r²SCAN+rVV10 gives tetragonal (P4mm) PbTiO3(001) sandwiched between RuO2-terminated SrRuO3(001) electrodes under short-circuit conditions (17 cation planes thick, ending in PbO, at -3% biaxial strain, cubic perovskite SrRuO3 strained to fit the film, abrupt single-domain model) (remark: not checked against measurements) an out-of-plane strain at the film center relative to bulk with the same in-plane lattice parameters of -1.9 % and a bulk value of the average out-of-plane cation–anion polar shift of 0.60 Å. r²SCAN+rVV10 gives a shorted capacitor of tetragonal (P4mm) BaTiO3 (001) between RuO2-ended SrRuO3(001) electrodes (17 cation planes thick, ending in BaO, at -1% biaxial strain, cubic perovskite SrRuO3 strained to fit the film, abrupt single-domain model) (remark: not checked against measurements) an out-of-plane strain at the film center relative to bulk with the same in-plane lattice parameters of -1.2 % and a bulk value of the average out-of-plane cation–anion polar shift of 0.17 Å. r²SCAN+rVV10 gives a shorted capacitor of tetragonal (P4mm) KNbO3 (001) between Ir(001) electrodes (17 cation planes thick, ending in KO, fcc Ir strained to fit the film, abrupt single-domain model) (remark: not checked against measurements) an out-of-plane strain at the film center relative to bulk with the same in-plane lattice parameters of -0.5 % and a bulk value of the average out-of-plane cation–anion polar shift of 0.14 Å. r²SCAN+rVV10 predicts that a shorted capacitor of wurtzite Al0.67Sc0.33N (0001) between Hf(0001) electrodes (8 cation planes thick, ordered alloy with zigzag chains of the rarer cation, hcp Hf strained to fit the film, single domain) (remark: not checked against measurements; an interface reacted) has an out-of-plane strain at the film center relative to bulk with the same in-plane lattice parameters of 0.3 %.